DFT results

Compound & Case & Method & Remark & Result \\
\hline
a-Ga$_{2}$O$_{3}$ & O atom (bonded to 3 Ga; 3.95 Å from the defect) (the higher in coupling of 2 such) at interstitial H (charge +1; as a hydroxyl; nearest metals Ga at 2.4 Å, Ga at 2.5 Å, Ga at 2.7 Å, Ga at 3.0 Å and Ga at 3.5 Å) & HSE06 on r2SCAN geometries & such values missed their lab check; a learned potential made the glass; includes a lasting rearrangement of the glass & electric quadrupole coupling constant C_Q of the O-17 nucleus 5.52 MHz \\
amorphous In-Zn-O with In:Zn = 5:1 & O atom (bonded to 4 In; 2.99 Å from the defect) at an O vacancy holding two H (charge 0; as two H on metals; the missing O was bonded to 3 In; nearest metals In at 2.0 Å, In at 2.3 Å, In at 2.5 Å, Zn at 2.9 Å and In at 3.4 Å) & HSE06 on r2SCAN geometries & such values missed their lab check; a learned potential made the glass & electric quadrupole coupling constant C_Q of the O-17 nucleus 1.85 MHz \\
non-crystalline In–Ga–Zn oxide with [In]:[Ga]:[Zn] = 3:1:1 & O atom (bonded to 3 In and 1 Zn; 2.82 Å from the defect) at an O vacancy with one H 2.7 Å away (charge -1; as H on metal; the missing O was bonded to 4 In; the metals nearest to the vacant site are In at 1.9 Å, In at 2.3 Å, In at 2.6 Å, In at 2.7 Å and In at 2.8 Å) & LAK on r2SCAN geometries & such values missed their lab check; a learned potential made the glass; it may ionize in a larger cell; metals trap two of the electrons, and in HSE06 such forms are almost never as stable as charge +1 & electric quadrupole coupling constant C_Q of the O-17 nucleus -1.25 MHz \\
amorphous In-Ga-O with In:Ga = 3:1 & O atom (bonded to 4 In; 3.46 Å from the defect) at an O vacancy (charge 0; the missing O was bonded to 4 In; nearest metals In at 1.7 Å, In at 2.2 Å, In at 2.4 Å, In at 2.8 Å and In at 3.3 Å) & LAK on r2SCAN geometries & such values missed their lab check; a learned potential made the glass; it may ionize in a larger cell & electric quadrupole coupling constant C_Q of the O-17 nucleus 2.10 MHz \\
non-crystalline In–Ga–Zn oxide with [In]:[Ga]:[Zn] = 3:2:1 & O atom (bonded to 2 In and 1 Ga; 3.62 Å from the defect) at an O vacancy holding two H (charge 0; as two H on metals; the missing O was bonded to 2 In, 1 Ga and 1 Zn; nearest metals Zn at 1.7 Å, Ga at 2.0 Å, In at 2.8 Å, In at 2.8 Å and In at 3.2 Å) & r2SCAN & such values missed their lab check; a learned potential made the glass; includes a lasting rearrangement of the glass & electric quadrupole coupling constant C_Q of the O-17 nucleus 5.25 MHz; EFG asymmetry parameter η 0.54 \\
amorphous InGaZnO$_{4}$ generated with a cooling rate of 270 K/ps & O atom (bonded to 1 In and 2 Ga; 3.90 Å from the defect) at an O vacancy with one H 3.5 Å away (charge -1; as H on metal; the missing O was bonded to 1 In and 3 Zn; the metals nearest to the vacant site are In at 1.6 Å, In at 1.8 Å, Zn at 2.0 Å, Zn at 3.6 Å and In at 3.9 Å) & LAK on r2SCAN geometries & such values missed their lab check; a learned potential made the glass; metals trap two of the electrons, and in HSE06 such forms are almost never as stable as charge +1; includes a lasting rearrangement of the glass & electric quadrupole coupling constant C_Q of the O-17 nucleus 5.15 MHz \\
amorphous In-Zn oxide (In:Zn = 1:5) & O atom (bonded to 2 In and 2 Zn; 2.79 Å from the defect) at an O vacancy holding two H (charge +2; as one H on metal and a hydroxyl; the missing O was bonded to 2 In and 2 Zn; nearest metals Zn at 1.8 Å, In at 2.4 Å, In at 2.4 Å, Zn at 2.8 Å and Zn at 3.6 Å) & r2SCAN & such values missed their lab check; a learned potential made the glass & electric quadrupole coupling constant C_Q of the O-17 nucleus -3.28 MHz; EFG asymmetry parameter η 0.24 \\
amorphous In-Ga-O with In:Ga = 1:5 & O atom (bonded to 3 Ga; 2.42 Å from the defect) at an O vacancy holding one H (charge +1; as H on metal; the missing O was bonded to 4 Ga; nearest metals Ga at 1.9 Å, Ga at 2.1 Å, Ga at 2.5 Å, Ga at 2.7 Å and Ga at 3.0 Å) & LAK on r2SCAN geometries & such values missed their lab check; a learned potential made the glass; the structure isn't a minimum in HSE06; includes a lasting rearrangement of the glass & electric quadrupole coupling constant C_Q of the O-17 nucleus 4.75 MHz \\
amorphous Ga-Zn-O with Ga:Zn = 1:5 & O atom (bonded to 1 Ga and 3 Zn; 3.62 Å from the defect) at interstitial H (charge -1; as H on metal; nearest metals Zn at 1.8 Å, Zn at 1.8 Å, Zn at 2.6 Å, Zn at 2.8 Å and Zn at 2.8 Å) & HSE06 on r2SCAN geometries & such values missed their lab check; a learned potential made the glass; usually not the lowest form at this charge & electric quadrupole coupling constant C_Q of the O-17 nucleus -3.34 MHz \\
amorphous In-Ga-Zn oxide (In:Ga:Zn = 5:1:3) & O atom (bonded to 1 In, 1 Ga and 2 Zn; 3.94 Å from the defect) at interstitial H (charge +1; as a hydroxyl; nearest metals In at 2.6 Å, In at 2.6 Å, In at 2.7 Å, In at 2.7 Å and In at 2.8 Å) & r2SCAN & such values missed their lab check; a learned potential made the glass & electric quadrupole coupling constant C_Q of the O-17 nucleus 2.79 MHz; EFG asymmetry parameter η 0.67 \\
non-crystalline In–Ga–Zn oxide with [In]:[Ga]:[Zn] = 1:1:2 & O atom (bonded to 1 In, 1 Ga and 1 Zn; 2.99 Å from the defect) at an O vacancy holding two H (charge +2; as one H on metal and a hydroxyl; the missing O was bonded to 1 In, 1 Ga and 2 Zn; nearest metals Zn at 2.0 Å, Zn at 2.0 Å, In at 2.2 Å, Ga at 2.4 Å and Zn at 3.4 Å) & HSE06 on r2SCAN geometries & such values missed their lab check; a learned potential made the glass & electric quadrupole coupling constant C_Q of the O-17 nucleus 6.11 MHz \\
non-crystalline In–Ga–Zn oxide with [In]:[Ga]:[Zn] = 4:1:1 & O atom (of a hydroxyl; neighbours In at 2.21 Å (which has 6 O), In at 2.25 Å (6 O), In at 2.30 Å (6 O); H at 1.018 Å; 1.02 Å from the defect) at interstitial H (charge +1; as a hydroxyl; nearest metals In at 2.5 Å, In at 2.6 Å, In at 2.6 Å, In at 2.7 Å and Ga at 2.8 Å) & LAK on r2SCAN geometries & such values missed their lab check; a learned potential made the glass & electric quadrupole coupling constant C_Q of the O-17 nucleus -3.92 MHz; EFG asymmetry parameter η 0.58 \\
amorphous In-Ga-O with In:Ga = 2:1 & O atom (bonded to 2 In and 1 Ga; 3.78 Å from the defect) at an O vacancy holding one H (charge -1; as H on metal; the missing O was bonded to 4 In; nearest metals In at 2.1 Å, In at 2.2 Å, In at 2.3 Å, In at 2.4 Å and Ga at 2.7 Å) & r2SCAN & such values missed their lab check; a learned potential made the glass; it may ionize in a larger cell; metals trap two of the electrons, and in HSE06 such forms are almost never as stable as charge +1 & electric quadrupole coupling constant C_Q of the O-17 nucleus 5.84 MHz; EFG asymmetry parameter η 0.45 \\
non-crystalline In–Ga–Zn oxide with [In]:[Ga]:[Zn] = 2:1:3 & O atom (bonded to 1 Ga and 3 Zn at 1.84 to 2.15 Å), defect-free quenched configuration #6 & r2SCAN & such values missed their lab check; a learned potential made the glass & electric quadrupole coupling constant C_Q of the O-17 nucleus -3.12 MHz; EFG asymmetry parameter η 0.38 \\
amorphous In-Ga-O with In:Ga = 1:1 & O atom (bonded to 2 In and 1 Ga at 1.79 to 2.17 Å), defect-free quenched configuration #7 & r2SCAN & such values missed their lab check; a learned potential made the glass & electric quadrupole coupling constant C_Q of the O-17 nucleus 5.43 MHz; EFG asymmetry parameter η 0.38 \\
non-crystalline In–Ga–Zn oxide with [In]:[Ga]:[Zn] = 1:3:6 & O atom (bonded to 2 In and 1 Zn at 1.95 to 2.13 Å), defect-free quenched configuration #7 & HSE06 on r2SCAN geometries & such values missed their lab check; a learned potential made the glass & electric quadrupole coupling constant C_Q of the O-17 nucleus 2.65 MHz \\
amorphous Ga-Zn-O with Ga:Zn = 2:1 & O atom (bonded to 3 Ga and 1 Zn; 3.21 Å from the defect) at an O vacancy (charge 0; the missing O was bonded to 2 Ga and 1 Zn; nearest metals Zn at 1.3 Å, Ga at 1.6 Å, Ga at 2.8 Å, Ga at 3.2 Å and Ga at 3.5 Å) & LAK on r2SCAN geometries & such values missed their lab check; a learned potential made the glass; includes a lasting rearrangement of the glass & electric quadrupole coupling constant C_Q of the O-17 nucleus 2.42 MHz \\
non-crystalline In–Ga–Zn oxide with [In]:[Ga]:[Zn] = 2:1:1 & O atom (bonded to 1 In, 1 Ga and 1 Zn; 2.71 Å from the defect) at an O vacancy (charge +2; the missing O was bonded to 2 Ga and 1 Zn; nearest metals Ga at 1.8 Å, Zn at 1.9 Å, Ga at 2.7 Å, Ga at 2.7 Å and Ga at 3.4 Å) & HSE06 on r2SCAN geometries & such values missed their lab check; a learned potential made the glass & electric quadrupole coupling constant C_Q of the O-17 nucleus 5.22 MHz \\
amorphous In-Ga-Zn oxide (In:Ga:Zn = 10:1:1) & O atom (bonded to 4 In; 3.79 Å from the defect) at an O vacancy (charge 0; the missing O was bonded to 3 In and 1 Ga; nearest metals Ga at 1.7 Å, In at 1.9 Å, In at 2.4 Å, In at 2.9 Å and In at 3.5 Å) & LAK on r2SCAN geometries & such values missed their lab check; a learned potential made the glass & electric quadrupole coupling constant C_Q of the O-17 nucleus 3.06 MHz \\
non-crystalline In–Ga–Zn oxide with [In]:[Ga]:[Zn] = 1:2:1 & O atom (bonded to 2 Ga and 1 Zn; to 1 In, 2 Ga and 1 Zn without the defect; 2.84 Å from the defect) at interstitial H (charge +1; as a hydroxyl; nearest metals Ga at 2.5 Å, Zn at 2.5 Å, Zn at 2.6 Å, In at 2.8 Å and Ga at 3.0 Å) & LAK on r2SCAN geometries & such values missed their lab check; a learned potential made the glass & electric quadrupole coupling constant C_Q of the O-17 nucleus 3.77 MHz \\
amorphous In-Zn oxide (In:Zn = 1:2) & O atom (bonded to 1 In and 3 Zn; 3.36 Å from the defect) at an O vacancy with one H 2.9 Å away (charge -1; as H on metal; the missing O was bonded to 4 Zn; the metals nearest to the vacant site are Zn at 1.5 Å, Zn at 1.6 Å, Zn at 1.8 Å, Zn at 2.3 Å and Zn at 3.2 Å) & HSE06 on r2SCAN geometries & such values missed their lab check; a learned potential made the glass; it may ionize in a larger cell; metals trap two of the electrons, and in HSE06 such forms are almost never as stable as charge +1 & electric quadrupole coupling constant C_Q of the O-17 nucleus -1.52 MHz \\
amorphous In-Zn-O with In:Zn = 1:1 & O atom (bonded to 3 In and 1 Zn at 1.98 to 2.45 Å), defect-free quenched configuration #5 & r2SCAN & such values missed their lab check; a learned potential made the glass; the sign means little, as η is near 1 & electric quadrupole coupling constant C_Q of the O-17 nucleus -2.15 MHz; EFG asymmetry parameter η 0.91 \\
amorphous In-Ga-O with In:Ga = 1:2 & O atom (bonded to 3 Ga; 3.34 Å from the defect) at an O vacancy holding one H (charge +1; as H on metal; the missing O was bonded to 1 In and 3 Ga; nearest metals Ga at 1.9 Å, Ga at 1.9 Å, Ga at 2.2 Å, In at 2.3 Å and Ga at 3.4 Å) & LAK on r2SCAN geometries & such values missed their lab check; a learned potential made the glass & electric quadrupole coupling constant C_Q of the O-17 nucleus 4.26 MHz \\
amorphous In-Ga-Zn oxide (In:Ga:Zn = 2:3:1) & O atom (bonded to 2 In and 1 Ga; 3.38 Å from the defect) at an O vacancy (charge +2; the missing O was bonded to 1 In, 1 Ga and 1 Zn; nearest metals Zn at 2.3 Å, In at 2.4 Å, Ga at 2.6 Å, In at 3.0 Å and In at 3.2 Å) & HSE06 on r2SCAN geometries & such values missed their lab check; a learned potential made the glass; includes a lasting rearrangement of the glass & electric quadrupole coupling constant C_Q of the O-17 nucleus 3.00 MHz \\
non-crystalline In–Ga–Zn oxide with [In]:[Ga]:[Zn] = 5:1:6 & O atom (bonded to 1 In and 3 Zn; 2.73 Å from the defect) at interstitial H (charge -1; as H on metal; nearest metals Zn at 1.7 Å, In at 1.9 Å, Zn at 2.2 Å, Zn at 3.3 Å and Zn at 3.3 Å) & HSE06 on r2SCAN geometries & such values missed their lab check; a learned potential made the glass; usually not the lowest form at this charge & electric quadrupole coupling constant C_Q of the O-17 nucleus -2.21 MHz \\
amorphous Ga-Zn-O with Ga:Zn = 5:1 & O atom (bonded to 3 Ga; 4.00 Å from the defect) at interstitial H (charge -1; as a hydroxyl; nearest metals Ga at 2.3 Å, Ga at 2.4 Å, Ga at 2.6 Å, Zn at 2.7 Å and Ga at 3.1 Å) & HSE06 on r2SCAN geometries & such values missed their lab check; a learned potential made the glass; metals trap two of the electrons & electric quadrupole coupling constant C_Q of the O-17 nucleus 5.73 MHz \\
amorphous In-Zn-O with In:Zn = 1:3 & O atom (bonded to 1 In and 2 Zn at 1.97 to 2.10 Å), defect-free quenched configuration #5 & r2SCAN & such values missed their lab check; a learned potential made the glass; the sign means little, as η is near 1 & electric quadrupole coupling constant C_Q of the O-17 nucleus -2.13 MHz; EFG asymmetry parameter η 0.99 \\
non-crystalline In–Ga–Zn oxide with [In]:[Ga]:[Zn] = 1:4:1 & O atom (bonded to 2 Ga and 2 Zn; 2.82 Å from the defect) at an O vacancy (charge 0; the missing O was bonded to 2 Ga and 1 Zn; nearest metals Ga at 1.5 Å, Ga at 1.6 Å, Zn at 2.2 Å, Zn at 3.6 Å and Zn at 3.6 Å) & LAK on r2SCAN geometries & such values missed their lab check; a learned potential made the glass & electric quadrupole coupling constant C_Q of the O-17 nucleus 3.10 MHz \\
amorphous In-Zn-O with In:Zn = 2:1 & O atom (bonded to 4 In; 2.60 Å from the defect) at an O vacancy (charge 0; the missing O was bonded to 3 In; nearest metals In at 1.6 Å, In at 2.0 Å, In at 2.4 Å, Zn at 3.1 Å and In at 3.5 Å) & LAK on r2SCAN geometries & such values missed their lab check; a learned potential made the glass & electric quadrupole coupling constant C_Q of the O-17 nucleus -1.53 MHz \\
amorphous Ga-Zn-O with Ga:Zn = 1:1 & O atom (bonded to 1 Ga and 3 Zn; 2.56 Å from the defect) at interstitial H (charge -1; as H on metal; nearest metals Zn at 1.7 Å, Zn at 1.8 Å, Zn at 2.3 Å, Zn at 2.4 Å and Zn at 2.7 Å) & LAK on r2SCAN geometries & such values missed their lab check; a learned potential made the glass; usually not the lowest form at this charge; includes a lasting rearrangement of the glass & electric quadrupole coupling constant C_Q of the O-17 nucleus 3.23 MHz \\
a-In$_{2}$O$_{3}$ & O atom (bonded to 4 In at 2.15 to 2.24 Å), defect-free quenched configuration #6 & r2SCAN & such values missed their lab check; a learned potential made the glass; the sign means little, as η is near 1 & electric quadrupole coupling constant C_Q of the O-17 nucleus -1.84 MHz; EFG asymmetry parameter η 0.98 \\
non-crystalline In–Ga–Zn oxide with [In]:[Ga]:[Zn] = 1:1:4 & O atom (bonded to 1 In, 1 Ga and 1 Zn; 3.35 Å from the defect) at an O vacancy (charge 0; the missing O was bonded to 1 In, 1 Ga and 2 Zn; nearest metals Ga at 1.6 Å, Zn at 1.7 Å, In at 2.1 Å, Zn at 2.6 Å and Ga at 3.3 Å) & r2SCAN & such values missed their lab check; a learned potential made the glass & electric quadrupole coupling constant C_Q of the O-17 nucleus 4.93 MHz; EFG asymmetry parameter η 0.44 \\